Simulation summary

HSE06@PBE gives a (11-20)-oriented CuPt-ordered InAlP$_{2}$ surface (8.1 Å thick film) an electron affinity (EA) of 3.77 eV. DFT-PBE predicts that a (10-10) thin film of AuCdSn$_{2}$ (ca. 12 Å thick, in the ordered crystal's own setting) has a work function of 4.03 eV. DFT (LDA) predicts that the Mo$_{V}$ defect in rock-salt VC (space group Fm-3m) (substituted fraction x = 1/16) has a density of states within about 0.4 eV of the Fermi energy of 0.570 states/eV per atom. DFT-r2SCAN predicts that a neutral Hf vacancy (site 1 of 2) in Hf3TiC4 (space group C2/m) (32-atom cell) has a density of states within about 0.4 eV of the Fermi energy of 0.258 states/eV per atom.